| compound | system | method | remark | electronic contribution to the reaction energy [eV] | reaction free energy ΔG(T = 200 °C, pi = 1 bar for each gas) [eV] | reaction free energy ΔG(T = 300 °C, pi = 1 bar for each gas) [eV] | reaction free energy ΔG(T = 400 °C, pi = 1 bar for each gas) [eV] |
|---|---|---|---|---|---|---|---|
| reaction 1/2 [RhCl3]2(g) + 3/2 SiH4(g) → Rh(s) + 3/2 SiCl2(g) + 3 H2(g) | - | rev-vdW-DF2 | this method missed its lab check, putting depositions too far uphill | -2.00 | -3.63 | -3.93 | -4.24 |
| reaction Ru(C6H6)(chd)(g) → Ru(s) + chd(g) + C6H6(g) | chd: 1,3-cyclohexadiene | optB88-vdW//rev-vdW-DF2 | this method missed its lab check, putting depositions too far uphill | -0.95 | -1.75 | -1.90 | -2.06 |
| reaction 2 RuH2(PF3)4(g) + 3/2 Si2H6(g) → Ru2Si3(s) + 8 PF3(g) + 13/2 H2(g) | - | rev-vdW-DF2 | this method missed its lab check, putting depositions too far uphill | 0.48 | -7.32 | -8.79 | -10.24 |
| reaction Mo(CH2CHCH2)Cp(CO)2(g) + 4 N2H4(g) → Mo(s) + 8 HCN(g) + 2 CO(g) + 9 H2(g) | - | rev-vdW-DF2 | this method missed its lab check, putting depositions too far uphill | 11.11 | -0.92 | -2.89 | -4.88 |
| reaction 2 Co(CO)3(NO)(g) + 9 AlH(CH3)2(g) → Co2Al9(s) + 2 HCN(g) + 8 CO(g) + 19/2 H2(g) + 14 CH3(g) | - | optB88-vdW//rev-vdW-DF2 | this method missed its lab check, putting depositions too far uphill | 26.18 | 11.20 | 8.56 | 5.93 |
| reaction Mo((CH3)3CN)2(N(CH3)2)2(g) + Si2H6(g) → MoSi2(s) + (CH3)3CNH2(g) + CH3C(CH2)CH3(g) + 2 CH3NCH2(g) + 2 H2(g) + NH3(g) | - | rev-vdW-DF2 | this method missed its lab check, putting depositions too far uphill | -0.34 | -3.70 | -4.37 | -5.03 |
| the reaction 1/2 [CoCl2]2(g) + 3 SiH3N(CH3)2(g) → CoSi2(s) + 3 CH3NCH2(g) + SiCl2(g) + 6 H2(g) | - | r2SCAN+rVV10//rev-vdW-DF2 | this method missed its lab check, putting depositions too far uphill | 3.17 | -1.25 | -2.01 | -2.79 |
| the reaction Ni(iPr-dad)2(g) + SiH3N(CH3)2(g) → NiSi(s) + CH3NCH2(g) + 10/3 CH3CCH(g) + 2 CH3CN(g) + 2 HCN(g) + 22/3 H2(g) | iPr-dad: 1,4-diisopropyl-1,4-diazabutadiene | RPBE//rev-vdW-DF2 | this method missed its lab check, putting depositions too far uphill | 10.69 | -1.21 | -3.27 | -5.34 |
| reaction Ir(C2H4)2(acac)(g) + AlH3(N(CH3)3)(g) → Ir(s) + AlH2(acac)(g) + N(CH3)3(g) + 2 C2H4(g) + 1/2 H2(g) | acac: acetylacetonate | rev-vdW-DF2 | this method missed its lab check, putting depositions too far uphill | -1.55 | -3.54 | -3.92 | -4.29 |
| the reaction Ru(C6H6)(tmm)(g) → Ru(s) + 7 C(s) + 3 CH4(g) | tmm: trimethylenemethane | rev-vdW-DF2 | this method missed its lab check, putting depositions too far uphill | -5.36 | -6.56 | -6.78 | -6.99 |
| reaction 1/2 [CoCl2]2(g) + 6 SiHCl3(g) → CoSi(s) + 5 SiCl4(g) + 3 H2(g) | - | rev-vdW-DF2 | this method missed its lab check, putting depositions too far uphill | -3.38 | -3.57 | -3.59 | -3.61 |
| reaction Cu(dmap)2(g) + 4 AlH3(N(CH3)3)(g) → CuAl2(s) + 2 AlH2(dmap)(g) + 4 N(CH3)3(g) + 4 H2(g) | dmap: 1-dimethylamino-2-propoxide | optB88-vdW//rev-vdW-DF2 | this method missed its lab check, putting depositions too far uphill | -2.98 | -6.24 | -6.87 | -7.50 |
| reaction 2 TaCl5(g) + 11 Al(CH3)3(g) → Ta2Al(s) + 10 Al(CH3)2Cl(g) + 13 CH3(g) | - | optB88-vdW//rev-vdW-DF2 | this method missed its lab check, putting depositions too far uphill | 18.50 | 10.65 | 9.24 | 7.85 |
| the reaction 3 Mo(PF3)6(g) + SiH4(g) → Mo3Si(s) + 18 PF3(g) + 2 H2(g) | - | optB88-vdW//rev-vdW-DF2 | this method missed its lab check, putting depositions too far uphill | 8.28 | -5.42 | -7.99 | -10.51 |
| reaction 7/2 IrSi(s) + Ir(acac)(CO)2(g) → 3/2 Ir3Si(s) + 2 SiO2(s) + 21/4 C(s) + 7/4 CH4(g) | acac: acetylacetonate | r2SCAN+rVV10//rev-vdW-DF2 | this method missed its lab check, putting depositions too far uphill | -10.62 | -10.26 | -10.17 | -10.08 |
| the reaction 3 Pt(MeCp)(CH3)3(g) + 1/2 Si2Cl6(g) → Pt3Si(s) + 3 cyclo[C(CH2)CHCHCHCH](g) + 9/4 C2H4(g) + 9/2 CH4(g) + 3 HCl(g) | - | optB88-vdW//rev-vdW-DF2 | this method missed its lab check, putting depositions too far uphill | -0.31 | -6.81 | -8.00 | -9.18 |